Task: estimate the N12 result for Hg substituting for Na in CsKNa2Te2 [C2/m] (1 in 8) (remark: doubtful: the moment doesn't fit the electron count, so bands are partly filled on this k-mesh).
Answer: total spin magnetic moment of the cell 0.555 Bohr magnetons and maximum local spin moment 0.093 Bohr magnetons

Q: What does r2SCAN+D3(BJ)-ATM give for a H-on-O substitution (H_O) (4-fold site) in orthorhombic YLaO₃ (substitution level 1/24)?
A: The total spin magnetic moment of the cell is 1 Bohr magnetons and the maximum local spin moment is 0.092 Bohr magnetons.

Q: What does DFT-HSE06 give for a Fe-on-Ti substitution (Fe_Ti) in corundum-type Ti₂O₃ [R3̄c, #167] (substitution level 1/16)?
A: The total spin magnetic moment of the cell is 4 Bohr magnetons and the maximum local spin moment is 3.701 Bohr magnetons.

Task: estimate the PBEsol+D3 result for a Zn-on-Ge substitution (Zn_Ge) (6-fold site) in titanite-type CaGe₂O₅ [C2/c, #15] (substitution level 1/8).
Answer: total spin magnetic moment of the cell 2 Bohr magnetons and maximum local spin moment 0.584 Bohr magnetons

Q: What does DFT-r2SCAN give for Te substituting for Cl in KAuCl2 [P63/mmc] (1 in 16)?
A: The total spin magnetic moment of the cell is 1.001 Bohr magnetons and the maximum local spin moment is 0.416 Bohr magnetons.

Q: What does DFT-r2SCAN give for a Ti-on-Ga substitution (Ti_Ga) in chalcopyrite GaAgSe₂ [I4̄2d, #122] (substitution level 1/8)?
A: The total spin magnetic moment of the cell is 1 Bohr magnetons and the maximum local spin moment is 0.841 Bohr magnetons.

Task: estimate the DFT-r2SCAN result for a Ba-on-Rb substitution (Ba_Rb) (next to 3 Bi and 6 K) in Rb₂K₄SbBi [P6̄m2, #187] (substitution level 1/6) (remark: doubtful: the moment doesn't fit the electron count, so bands are partly filled on this k-mesh).
Answer: total spin magnetic moment of the cell 0.750 Bohr magnetons and maximum local spin moment 0.035 Bohr magnetons

Q: What does DFT-r2SCAN give for a Mg-on-Cr substitution (Mg_Cr) (4-fold site) in Cr₂Ca₂O₅ [Cm, #8] (substitution level 1/8) (remark: not the ground state)?
A: The total spin magnetic moment of the cell is 20 Bohr magnetons and the maximum local spin moment is 2.517 Bohr magnetons.

Task: estimate the DFT-r2SCAN result for Ru substituting for V in TaVO5 [Pnma] (1 in 4).
Answer: total spin magnetic moment of the cell 1 Bohr magnetons and maximum local spin moment 0.462 Bohr magnetons

Task: estimate the DFT-r2SCAN result for a Se-on-Ga substitution (Se_Ga) in 2H-GaP (substitution level 1/24).
Answer: total spin magnetic moment of the cell 1 Bohr magnetons and maximum local spin moment 0.201 Bohr magnetons

Task: estimate the DFT-PBEsol result for Ni substituting for Mg (site 1 of 2) in clinopyroxene MgGeO3 [C2/c] (1 in 8).
Answer: total spin magnetic moment of the cell 2 Bohr magnetons and maximum local spin moment 1.574 Bohr magnetons

Task: estimate the r2SCAN+rVV10 result for a Sr-on-K substitution (Sr_K) in ZnKRbGe [Amm2, #38] (substitution level 1/8) (remark: doubtful).
Answer: total spin magnetic moment of the cell 0.038 Bohr magnetons and maximum local spin moment 0.002 Bohr magnetons

Task: estimate the DFT-PBEsol result for a Mo-on-Ga substitution (Mo_Ga) (4-fold site) in α-Ga₄GeO₈ [C2/m, #12] (Mo doping level: 12.5%) (remark: doubtful: the moment doesn't fit the electron count, so bands are partly filled on this k-mesh).
Answer: total spin magnetic moment of the cell 2.624 Bohr magnetons and maximum local spin moment 1.452 Bohr magnetons

Q: What does DFT-HSE06 give for an In-on-vanadium substitution (In_V) in monoclinic VLaO₄ (In doping level: 25%) (remark: doubtful: two programs disagree under PBEsol)?
A: The total spin magnetic moment of the cell is 2 Bohr magnetons and the maximum local spin moment is 0.919 Bohr magnetons.

Q: What does mTASK give for a Bi-on-Mn substitution (Bi_Mn) in MnCl₂Br₂ [P1̄, #2] (substitution level 1/6)?
A: The total spin magnetic moment of the cell is 14 Bohr magnetons and the maximum local spin moment is 3.657 Bohr magnetons.

Q: What does r2SCAN+rVV10 give for Cu substituting for In in wolframite-type InVO4 [P2/c] (1 in 4)?
A: The total spin magnetic moment of the cell is 2 Bohr magnetons and the maximum local spin moment is 0.954 Bohr magnetons.

Q: What does DFT-PBEsol give for Hg substituting for Na in K2NaAlP2 [Ibam] (10% Hg) (remark: doubtful: the moment doesn't fit the electron count, so bands are partly filled on this k-mesh)?
A: The total spin magnetic moment of the cell is 0.750 Bohr magnetons and the maximum local spin moment is 0.129 Bohr magnetons.

Q: What does sX-LDA give for a neutral Fe vacancy in K2FeGeTe4 [I-42m] (32-atom cell)?
A: The total spin magnetic moment of the cell is 14 Bohr magnetons and the maximum local spin moment is 4.326 Bohr magnetons.

Task: estimate the DFT-PBEsol result for a neutral N interstitial (Nᵢ) in HfLi₂F₆ [P3̄1m, #162] (27 atoms/cell) (remark: doubtful: a missing or small moment may come from starting with too little spin, or none).
Answer: total spin magnetic moment of the cell 1 Bohr magnetons and maximum local spin moment 0.487 Bohr magnetons

Task: estimate the LDA+U result for a F-on-O substitution (F_O) (site 1 of 2) in Al₂FeLaO₆ [R3, #146] (F doping level: 16.7%) (remark: not the ground state).
Answer: total spin magnetic moment of the cell 4 Bohr magnetons and maximum local spin moment 3.691 Bohr magnetons

Task: estimate the DFT-PBEsol result for a Ge-on-Al substitution (Ge_Al) (site 2 of 4) in Al₄In₂As₅Sb [P3m1, #156] (substitution level 1/16) (remark: doubtful: the moment doesn't fit the electron count, so bands are partly filled on this k-mesh).
Answer: total spin magnetic moment of the cell 0.722 Bohr magnetons and maximum local spin moment 0.109 Bohr magnetons

Q: What does DFT (LDA) give for a neutral In vacancy defect (Vac_In) in GaInP₂ [R3̄m, #166] (32 atoms/cell) (remark: doubtful: the moment doesn't fit the electron count, so bands are partly filled on this k-mesh)?
A: The total spin magnetic moment of the cell is 0.554 Bohr magnetons and the maximum local spin moment is 0.101 Bohr magnetons.

Task: estimate the DFT-HSE06 result for a neutral Br vacancy defect (Vac_Br) (next to 2 Ge and 1 Pb) in a sheet of PbGe₂Br₆ (27 atoms/cell) (remark: doubtful).
Answer: total spin magnetic moment of the cell 1 Bohr magnetons

Task: estimate the DFT-r2SCAN result for a Bi-on-Hf substitution (Bi_Hf) in Hf₂Gd₂O₇ [Fd3̄m, #227] (substitution level 1/8).
Answer: total spin magnetic moment of the cell 57 Bohr magnetons and maximum local spin moment 6.929 Bohr magnetons